Computed values

We ran HSE06 hybrid DFT on hafnium replacing gallium in monoclinic gallium(III) oxide (Ga_oct site, defect charge +1) and found that its Hf–O distance (5th to 6th nearest O atoms) is 2.14 Å and its bond-stretching force constant k between Hf and its 5th through 6th closest O atoms is 4.1 eV/Å².